Simulation summary

Compound & Symmetry & Theory & Result \\
\hline
Pd$_{3}$Cu$_{2}$AuPt$_{2}$ & C2/m & r²SCAN & mean distance from Cu to its 12 nearest neighbours 2.746 Å; mean distance from Pd to its 12 nearest neighbours 2.746 Å \\
IrCu$_{3}$Ag$_{2}$Ni & Cm & r²SCAN & mean distance from Cu to its 12 nearest neighbours 2.663 Å; mean distance from Ir to its 12 nearest neighbours 2.688 Å \\
Cu$_{3}$Zn$_{5}$Au$_{3}$ & Cm & r²SCAN & mean distance from Cu to its 12 nearest neighbours 2.712 Å; mean distance from Zn to its 12 nearest neighbours 2.715 Å \\
Hg$_{2}$CuRh$_{3}$Mg$_{15}$ & C2/m & PBEsol & mean distance from Cu to its 12 nearest neighbours 3.002 Å; mean distance from Hg to its 12 nearest neighbours 3.070 Å \\
ZnPtRuCu$_{2}$ & C2 & r²SCAN & mean distance from Cu to its 12 nearest neighbours 2.647 Å; mean distance from Ru to its 12 nearest neighbours 2.654 Å \\
AgCuCo$_{8}$W$_{2}$Nb$_{4}$ & Fmmm & r²SCAN & mean distance from Cu to its 12 nearest neighbours 2.695 Å \\
Zn$_{4}$Ag$_{3}$CuLi & Imm2 & r²SCAN & mean distance from Cu to its 12 nearest neighbours 2.738 Å \\
CuCoPd$_{2}$Ti$_{8}$ & C2/m & r²SCAN & mean distance from Cu to its 12 nearest neighbours 2.824 Å; mean distance from Co to its 12 nearest neighbours 2.790 Å \\
ZnPtCu$_{3}$ & C2/c & r²SCAN & mean distance from Cu to its 12 nearest neighbours 2.617 Å \\
Al$_{4}$Ag$_{5}$CuCo$_{4}$ & P$\bar{1}$ & r²SCAN & mean distance from Cu to its 12 nearest neighbours 2.816 Å \\
NiCu$_{3}$Ir$_{4}$ & Fmm2 & r²SCAN & mean distance from Cu to its 12 nearest neighbours 2.643 Å \\
Co3Cu5 & P2/m & PBEsol & mean distance from Cu to its 12 nearest neighbours 2.499 Å \\